DFT results

| formula | symmetry | system | method | remark | electron-phonon coupling λ in r2SCAN, with any correction for spin-orbit coupling |
|---|---|---|---|---|---|
| RbKBaCu | P-3m1 | spin-orbit: if heavy | linear response in r2SCAN | - | 0.19 |
| AsS2 | P-3m1 | spin-orbit: if heavy | linear response in r2SCAN | - | 0.83 |
| Zr2TiN | Immm | - | linear response in r2SCAN | - | 0.36 |
| Nb4BAs3 | P63/mmc | spin-orbit: if heavy | linear response in r2SCAN | - | 0.18 |
| Sc5SiSe4 | I4/m | - | linear response in r2SCAN | - | 0.34 |
| Ba4As3 | I-43d | spin-orbit: if heavy | linear response in r2SCAN | relaxed again to a volume 9% larger than its try's | 0.47 |
| ScZr3N3 | Cm | spin-orbit: if heavy | linear response in r2SCAN | - | 0.33 |
| ScAl2C2 | P-3m1 | spin-orbit: if heavy | linear response in r2SCAN | - | 0.37 |